Formula, Space group, Case, Method, Remark, Result
rhombohedral AlLa2NiO6, "R-3, #148", ferromagnetic (10-10) sheets with alternating magnetization, HSE06 hybrid DFT, -, largest local spin magnetic moment μ_spin 0.912 Bohr magnetons
alpha-O4TeV, "P21/c, #14", "+1.5% equibiaxial strain in (100), other strain components zero", r2SCAN meta-GGA, -, "largest local spin magnetic moment μ_spin 1.042 Bohr magnetons; strain-induced change in total energy 3.410 meV atom⁻¹; average in-plane normal stress (+ tensile, − compressive) 3.243 GPa"
tetragonal CoF6Sn, "I4/m, #87", ferromagnetic (001) sheets with alternating magnetization, DFT (PBEsol), -, largest local spin magnetic moment μ_spin 2.588 Bohr magnetons
cubic AsFeO6Pb2, "Fm-3m, #225", -, HSE06 hybrid DFT, not the ground state, largest local spin magnetic moment μ_spin 4.206 Bohr magnetons
Sr2UCu2S5, C2/m, +4.5% shear strain between [001] and [010], optPBE-vdW, -, largest local spin magnetic moment μ_spin 1.977 Bohr magnetons
cubic Br6FeNaRb2, "Fm-3m, #225", -, PBEsol+SOC, not the ground state, largest local spin magnetic moment μ_spin 3.762 Bohr magnetons; largest orbital moment magnitude on any atom 0.066 Bohr magnetons
tetragonal CrRaS2, "P4/nmm, #129", ferromagnetic (110) sheets with alternating magnetization, v2-sregTM, -, largest local spin magnetic moment μ_spin 3.358 Bohr magnetons
triclinic C8H28F6N2O4V2, "P-1, #2", pressure: 2 GPa, r²SCAN+D3(BJ), -, largest local spin magnetic moment μ_spin 0.790 Bohr magnetons